zinc blende GaN doped with 33.3% In on the cation sites, stress-free, one quasi-random Ga32In16N48 cell by GGA-PBEsol (remark: not checked against measurements) → a 4.658 Å